According to r²SCAN+rVV10, monoclinic Mn5TeCl9 (P2_1/c) has a density of 3.57 g/cm³, an energy above competing phases of 31 meV/atom and a cohesive energy of 3.62 eV/atom.
According to r2SCAN meta-GGA, hexagonal Ti2CuSn (P6_3/mmc) has an energy of formation of -0.20 eV/atom.
According to r2SCAN meta-GGA, Ga2O3 (Fddd) has an electronic permittivity by r2SCAN of 3.81. In the lab, Ga2O3 (β, C2/m) shows an electronic permittivity of 3.57.
At the r²SCAN+rVV10 level, monoclinic ScSb3S6 (C2/m) shows a volume of 23.9 Å³/atom.
At the GGA-PBEsol level, the (20-23) surface of TiTa2W2B4C3 (P-6m2) shows a surface energy of 3.74 J/m2.
At the r²SCAN+D4 level, monoclinic C13H7N3Se (P2_1) shows a net moment of 0.00 μB/atom.
At the r²SCAN+rVV10 level, cubic Au2O (Pn-3m) shows a net moment of 0.00 μB/atom.
According to r2SCAN meta-GGA, orthorhombic ordered NiSb0.25As0.75 (Cmcm) has a net moment of 0.00 μB/atom.